{"formula": "free-standing HfO₂ slab (parent phase: polar orthorhombic Pca21, orientation: (001), cation layers: 6)", "case": "polar c axis, -3% in-plane biaxial strain, unpassivated, face labels refer to the polarization before relaxation", "xc": "r²SCAN+rVV10", "remark": "not checked against measurements", "relative energy of the identically strained bulk counterpart (unstrained monoclinic P21/c bulk taken as zero) [meV per cation]": 145.9}